DFT results

crystal	symmetry	method	volume [Å3/atom]
Ho2NiMnO6	P21/c	r²SCAN+U	11
SrCu2GeSe4	Ama2	r²SCAN	26